Simulation summary

When the (11-20) surface of ZrNbN2 (space group P-6m2) (6.1 Å film) is calculated with r2SCAN+rVV10 (remark: doubtful: it includes the strain energy of another functional's geometry), the specific surface energy is 2.73 J/m^2.

When a (11-20)-oriented YAuGe surface (space group P63mc) (8.9-Å-thick slab) is calculated with SevenNet-0 (machine-learned potential), the specific surface energy is 0.95 J/m^2.